Calculated properties

formula; symmetry; system; theory; remark; result
Na2BaGeSSe3; P1, no. 1; -; BEEF-vdW; -; orientationally averaged effective hole mass (harmonic average) 1.092 m₀
wurtzite AlP; P63mc, no. 186; -2.25% biaxial strain in (0001), no Poisson relaxation; LDA; -; "orientationally averaged effective hole mass (harmonic average) 0.448 m₀; energy difference ΔE with respect to the unstrained lattice 14.92 meV/atom; average in-plane normal stress (+ tensile, − compressive) -5.432 GPa"
LiO; Cmce, no. 64; -; r²SCAN; -; orientationally averaged effective hole mass (harmonic average) 1.877 m₀
C10H16N2Se2; P-1, no. 2; at 1 GPa; r2SCAN+D4; -; orientationally averaged effective hole mass (harmonic average) 1.825 m₀
Ga3Al5N8; C222, no. 21; uniaxially strained by +1.5% along [100]; TASK; -; orientationally averaged effective hole mass (harmonic average) 0.745 m₀
rhombohedral perovskite NbKO3; -; -4.5% biaxial strain in (11-20), no Poisson relaxation; r2SCAN+D3(BJ); doubtful; orientationally averaged effective hole mass (harmonic average) 1.387 m₀
InZnSbTe; R3m, no. 160; -; r²SCAN; -; orientationally averaged effective hole mass (harmonic average) 0.114 m₀
C18H10Cl2; P-1, no. 2; at 1 GPa; r2SCAN+D3(BJ)-ATM; -; orientationally averaged effective hole mass (harmonic average) 2.678 m₀